With Boltzmann transport at a constant relaxation time (r2SCAN's bands fitted to HSE06's, with spin-orbit coupling), we obtain for CaSnBi2 [I-42d] (temperature: 300, bands: hse06) a S (undoped, T = 300 K) of 49 μV K⁻¹. Calculations on Ac$_{3}$NaGeTe$_{3}$ [Pm$\bar{3}$m] with Boltzmann transport at a constant relaxation time (r2SCAN's bands fitted to HSE06's, with spin-orbit coupling) yield a S (undoped, T = 300 K) of -12 μV K⁻¹, a conductivity effective mass at an electron concentration of 10²⁰ cm⁻³ and 300 K of 0.25 m_0, a Seebeck coefficient at 300 K and an electron concentration of 10²⁰ cm⁻³ in the constant relaxation time approximation of -56 μV K⁻¹, a hole m*$_{cond}$ at p = 10²⁰ cm⁻³ and 300 K of 0.26 m_0, a constant-relaxation-time thermoelectric power for 10²⁰ holes/cm³ at 300 K of 57 μV K⁻¹ and a complexity factor N$_{v}$*K* at an electron doping level of 10²⁰ cm⁻³ and T = 300 K of 2.2. Calculations on Sn$_{3}$InRbGe$_{2}$ [Cmc2$_{1}$] (temperature: 300, bands: hse06) with Boltzmann transport at a constant relaxation time (r2SCAN's bands fitted to HSE06's, with spin-orbit coupling) yield a S (undoped, T = 300 K) of -50 μV K⁻¹. Calculations on La2BiO2 [Ibam] (temperature: 300, bands: hse06) with Boltzmann transport at a constant relaxation time (r2SCAN's bands fitted to HSE06's, with spin-orbit coupling) yield a S (undoped, T = 300 K) of 145 μV K⁻¹. With Boltzmann transport at a constant relaxation time (r2SCAN's bands fitted to HSE06's, with spin-orbit coupling), we obtain for MoZrTeSeS$_{2}$ [P$\bar{3}$m1] (temperature: 300, bands: hse06) a S (undoped, T = 300 K) of -162 μV K⁻¹. With Boltzmann transport at a constant relaxation time (r2SCAN's bands fitted to HSE06's, with spin-orbit coupling), we obtain for HgCuAgGeTe$_{4}$ [I$\bar{4}$] (temperature: 300, bands: hse06) a S (undoped, T = 300 K) of -135 μV K⁻¹.